We ran r2SCAN meta-GGA on BaSn(PO4)2 in P-3 (temp. 300 K) and found that its phononic part of the thermal conductivity is 2.4 W/(m·K), its k_L (no isotope scattering) is 2.4 W/(m·K), its phonon thermal conductivity for a grain size of 100 nm is 1.9 W/(m·K), its thermal diffusivity α (lattice only) is 1.2 mm²/s, its constant-volume volumetric heat capacity ρc_v is 2.03 MJ/(m³ K) and its heat-capacity-weighted anharmonic phonon linewidth as a percentage of frequency is 3.0.

When InGeNbO6 in P4_2nm (temp. 300 K) is calculated with r2SCAN meta-GGA, the phononic part of the thermal conductivity is 11 W/(m·K), the k_L (no isotope scattering) is 11 W/(m·K), the phonon thermal conductivity for a grain size of 100 nm is 7.1 W/(m·K), the thermal diffusivity α (lattice only) is 4.1 mm²/s, the constant-volume volumetric heat capacity ρc_v is 2.74 MJ/(m³ K) and the heat-capacity-weighted anharmonic phonon linewidth as a percentage of frequency is 1.9.

When IrP3O9 in P-1 (temp. 600 K) is calculated with r2SCAN meta-GGA, the phononic part of the thermal conductivity is 2.7 W/(m·K), the k_L (no isotope scattering) is 2.7 W/(m·K), the phonon thermal conductivity for a grain size of 100 nm is 2.2 W/(m·K), the thermal diffusivity α (lattice only) is 1.1 mm²/s, the constant-volume volumetric heat capacity ρc_v is 2.50 MJ/(m³ K) and the heat-capacity-weighted anharmonic phonon linewidth as a percentage of frequency is 3.6.

We ran r2SCAN meta-GGA on Zn2GaO2N in Cmc21 (at 600 K) and found that its lattice thermal conductivity κ_L in the a direction is 14 W/(m·K), its b-axis lattice thermal conductivity is 16 W/(m·K) and its c-axis lattice thermal conductivity is 17 W/(m·K).